Calculated properties

[HSE06 on r²SCAN+rVV10 geometries] perovskite (SrTiO3)_8 containing 6 substitutional Zr at Ti positions, one quasi-random cell, stress-free (remark: not checked against measurements): energy relative to 0.25 perovskite SrTiO3 + 0.75 perovskite SrZrO3 = 57.1 meV per formula unit